Simulation summary

crystal, functional, remark, electronic reaction energy [eV], reaction free energy with each gas at 1 bar (200 °C) [eV], reaction free energy with each gas at 1 bar (300 °C) [eV], reaction free energy with each gas at 1 bar (400 °C) [eV]
reaction Ti(CH3)2Cp2(g) + SiH4(g) → TiSi(s) + 16/7 CpH(g) + 2 H2(g) + 4/7 CH4(g), optB88-vdW//rev-vdW-DF2, "this method missed its lab check, putting depositions too far uphill", 0.79, -1.14, -1.51, -1.87